First-principles data

crystal & system & theory & remark & BDE at 298 K [kJ/mol] \\
\hline
gas-phase reaction Mg(acac)2(OH2) → Mg(acac)2 + H2O & acac: acetylacetonato & r2SCAN-D4//PBE0-D3(BJ) & not checked against measurements & 43.9 \\